DFT results

compound, symmetry, functional, atomic volume [Å^3/atom]
RbTl2AlF6, No. 225, r²SCAN, 17.3
Sm2O(O2)2, No. 127, r²SCAN, 13.8